Computed values

With SevenNet-0 (machine-learned potential), we obtain for Pb₄S₅Zn (I4̄m2, no. 119) a heat of formation of -0.45 eV/atom.

Calculations on Ba3MgAg2 (P4/mmm) with LDA (remark: doubtful: it includes the strain energy of another functional's geometry) yield a heat of formation of -0.11 eV/atom.

Calculations on Cs₂PdSe₂ (Immm, no. 71) with HSE06 yield a heat of formation of -1.04 eV/atom.

With HSE06, we obtain for AlIn3S4 (Pm-3m) a heat of formation of -0.39 eV/atom.

With PBEsol, we obtain for Nb₂NiPt₃ (C2, no. 5) a heat of formation of -0.62 eV/atom.

Calculations on In₆P₅Sb (C222, no. 21) with vdW-DF2 (remark: doubtful: it includes the strain energy of another functional's geometry) yield a heat of formation of -0.14 eV/atom.

Calculations on ordered HgSn₀.₅Ge₀.₅P₂ (I4̄, no. 82) with PBEsol yield a heat of formation of 0.00 eV/atom.

With PET-OMat-S (machine-learned potential), we obtain for Al₂Ga₂N₃P (P3m1, no. 156) a heat of formation of -0.70 eV/atom.

With PBEsol, we obtain for RbLuRuH6 (F-43m) a heat of formation of -0.31 eV/atom.

Calculations on LaPtZn (P4/nmm, no. 129) with r2SCAN+SOC yield a heat of formation of -0.89 eV/atom.

With HSE06, we obtain for AgPtW₆ (Pm3̄, no. 200) (remark: doubtful: it includes the strain energy of another functional's geometry) a heat of formation of 0.37 eV/atom.

With r2SCAN+SOC, we obtain for PdPt₃Si₄Zn₂ (C2, no. 5) a heat of formation of -0.48 eV/atom.

With PET-OMat-S (machine-learned potential), we obtain for ordered HfGeSe₀.₇₅S₀.₂₅ (I4mm, no. 107) a heat of formation of -0.95 eV/atom.

With HSE06, we obtain for AlBaO₈Sb₂ (P3̄m1, no. 164) a heat of formation of -1.61 eV/atom.

With SevenNet-l3i5 (machine-learned potential), we obtain for ordered BaTe₀.₂₅Se₀.₇₅ (R3̄m, no. 166) a heat of formation of -2.00 eV/atom.

Calculations on Au₃In₄ (R3̄m, no. 166) with MACE-MPA-0 (machine-learned potential) yield a heat of formation of -0.17 eV/atom.

Calculations on PtSbSr (P6̄m2, no. 187) with MACE-MPA-0 (machine-learned potential) yield a heat of formation of -0.96 eV/atom.

Calculations on Au₄BMg₂Sc₂ (I4/mmm, no. 139) with PET-OMat-S (machine-learned potential) yield a heat of formation of -0.37 eV/atom.

With HSE06, we obtain for ordered Ga₀.₆₂₅Al₀.₃₇₅Sb₀.₈₇₅As₀.₁₂₅ (Pm, no. 6) a heat of formation of -0.28 eV/atom.

Calculations on H₂NNa (Pmmn, no. 59) with r2SCAN+D4 yield a heat of formation of -0.43 eV/atom. When H2NNa (Fddd) is measured, the formation enthalpy is -118.8 kJ/mol (298 K).

Calculations on CMgTa₃ (Pm3̄m, no. 221) with TM yield a heat of formation of -0.01 eV/atom.

Calculations on AuCuSi (F4̄3m, no. 216) with SevenNet-l3i5 (machine-learned potential) yield a heat of formation of -0.02 eV/atom.

With r2SCAN+D3(BJ), we obtain for O₅TaV (P1̄, no. 2) a heat of formation of -2.74 eV/atom.

Calculations on BiSbSc₂Se₄Te₂ (Cm, no. 8) with rVV10 yield a heat of formation of -0.91 eV/atom.